First-principles data

With HSE12, we obtain for intermetallic TiAuZn₂ in F-43m (in the TiPdZn₂ lattice) a calculated band gap of 0.00 eV.

Calculations on intermetallic Mg₂PtAg in P4/mmm with PBEsol+SOC yield a calculated band gap of 0.00 eV.

With r²SCAN, we obtain for BeZn3SeS3 in Pmm2 a calculated band gap of 2.98 eV.

Calculations on intermetallic VRuCoPt in P-1 with r2SCAN+rVV10 yield a calculated band gap of 0.00 eV.

Calculations on barium platinum oxide (Ba₃PtO₄) in I4/mmm (+1% biaxial strain in (001), no Poisson relaxation) with r2SCAN+SOC yield a calculated band gap of 2.02 eV.

Calculations on intermetallic Cu₂Al₇ in P-31m (in the Ag₂Al₇ lattice) with MS-B86bl yield a calculated band gap of 0.00 eV.

With HSE06, we obtain for In₂Ga₂P₃Sb in R3m (remark: doubtful) a calculated band gap of 0.29 eV.

Calculations on lithium bismuth antimonide (Li₆BiSb) in P4/mmm (m/n superlattice, m = 1, n = 1) with evGW@r2SCAN yield a calculated band gap of 1.07 eV.